DFT results

Calculations on N on Si's site near the interface of pseudomorphic Si0.75Ge0.25 on Si(001) (3.1 angstroms inside the Si0.75Ge0.25 from interface 1) with TASK (remark: one site in one model; the same calculation in HSE06 missed its lab check) yield a 0/-1 CTL relative to the Si0.75Ge0.25 VBM of 0.51 eV.

Calculations on interstitial H near the interface of nitrided SiO2 on Si0.75Ge0.25(110) strained to Si (within amorphous SiO2, 5.1 Å off interface 2, attached to 1 O in charge state q = +1, to 1 Si in charge state q = -1) with TASK (remark: one site in one model; its depth differs with its charge; the same calculation in HSE06 missed its lab check) yield a +1/-1 CTL relative to the Si0.75Ge0.25 VBM of 0.08 eV.

With TASK, we obtain for the near-interface B_Si centre in HfO2/SiO2/Si0.75Ge0.25(001) with Si0.75Ge0.25 strained to Si (d = 0.0 Å into Si0.75Ge0.25, measured from interface 1 (SiO2 on the upper (001) face of Si0.75Ge0.25)) (remark: one site in one model; one charge is only metastable; includes a wider rearrangement of the stack; the same calculation in HSE06 missed its lab check) a +1/0 CTL relative to the Si0.75Ge0.25 VBM of -1.36 eV.